{"compound": "diffusion of the pair of substitutional Cl and a vacancy on Al sites along the coincidence interface of Al3Sc(111) with Ti-terminated TiN(111)", "system": "matched at 1:4 surface cells, rotated by 0°, TiN strained by -3.4% and -3.4%", "method": "r2SCAN", "remark": "this method missed its lab check; an idealized interface", "segregation energy relative to the same defect in bulk Al₃Sc (negative = favourable) [eV]": -0.01}
{"compound": "diffusion of the pair of substitutional Cl and a vacancy on Al sites along the Σ3 (112)[1-10] symmetric tilt grain boundary in L12 Al3Sc", "method": "r2SCAN", "remark": "not checked against measurements", "segregation energy relative to the same defect in bulk Al₃Sc (negative = favourable) [eV]": -1.78}